DFT results

* KAc5Te6S6 (Pmm2): r2SCAN+rVV10 photon-energy span of the optically clear window above the lowest-lying plasmon mode 0.00 eV, hyperbolic bandwidth 2.16 eV, chroma 48, CIELAB L* 78, CIELAB a* -1, yellowness (b*) 48